DFT results

Formula, Space group, System, Theory, Remark, Electron effective mass m* [mₑ]
Mo2CuYO8, "P-1, No. 2", -, AM05, -, 1.32
Cd4SSe2Te, "P-4m2, No. 115", -, mBEEF, -, 0.11
NbScS4, "P2/c, No. 13", -, vdW-DF2, -, 1.01
Ga3AlSr2S4Se4, "Pm, No. 6", -, DFT-PBEsol, -, 0.47
TiCs2IBr4Cl, "I4mm, No. 107", -, r2SCAN+D3(BJ)-ATM, doubtful, 2.46
Li2SrSnTe4, I-42m, -, r2SCAN+D3(BJ)-ATM, -, 0.32
Ge2LaNbO6, "R3, No. 146", -, vdW-DF-C09, doubtful, 2.92
YLuV2O8, I-4, -, DFT-r2SCAN, -, 2.66
PbLiAs, "P4/nmm, No. 129", -, DFT-r2SCAN, -, 0.16
Ga6In2Se7S, "P3m1, No. 156", -, r2SCAN+D3(BJ), -, 0.17
Sn2ZrSSe5, "P3m1, No. 156", -, MS-PBEl, -, 0.46
AlScYN3, "P3m1, No. 156", +2% uniaxial strain along [0001], LAK, -, 0.34
ZnHgCd2Te4, "P3m1, No. 156", -, r2SCAN+D3(BJ), -, 0.06
Al3InP2Sb2, "R3m, No. 160", -, DFT-r2SCAN, -, 0.14
Zn2CdTe3, Cmc21, -, DFT-PBEsol, -, 0.08
CsRbIBr, Imm2, -, vdW-DF-cx, -, 0.36
ordered GaSe0.25S0.75, "Cm, No. 8", -, DFT (LDA), -, 0.16